DFT results

Compound & Symmetry & Case & Theory & Remark & Result \\
\hline
Ta2CGe & R-3m & on the lattice of Ta2CSi & PBEsol & - & average distance from each atom to its closest neighbor 2.306 Å; average of the 12 shortest interatomic distances from the Ge site 2.946 Å \\
monoclinic Ti₃VO₈ & C2/m & strained +1.8% in shear between [010] and [100] & PBE & doubtful & mean density of states in a window of roughly ±0.4 eV centred on EF 0.282 states/eV per atom; spin polarization around the Fermi energy 89.77 % \\
rhombohedral Cu₂TaNbO₆ & R3 & - & MACE-MPA-0 (machine-learned potential) & doubtful & wavenumber of the lowest-lying optical phonon at the Brillouin zone centre (negative if imaginary) -37.99 cm⁻¹ \\
VSi5C6 & P-4m2 & +2.25% uniaxial strain along [001] & AM05 & - & mean density of states in a window of roughly ±0.4 eV centred on EF 0.216 states/eV per atom \\